tetragonal Mg4Au5Cu intermetallic in #123 was studied in MS-PBEl, where its density of states N(E) averaged over approximately EF ± 0.4 eV equals 0.267 states/eV per atom.
hexagonal Sc2SbSe in #187 was studied in DFT-HSE06, where its density of states N(E) averaged over approximately EF ± 0.4 eV equals 0.365 states/eV per atom.
Within r2SCAN+D3(BJ), neutral I_{i} in monoclinic iodine in #13 (32-atom host supercell, chemical potentials taken from the elemental phases) (remark: doubtful: it includes the strain energy of another functional's geometry) is found to have a defect formation energy of 1.71 eV.
A free-standing 2D crystal of orthorhombic boron monoselenide in #42 (1 monolayer) was studied in revTPSS (remark: doubtful: it includes the strain energy of another functional's geometry), where its ΔEf equals -0.15 eV per atom.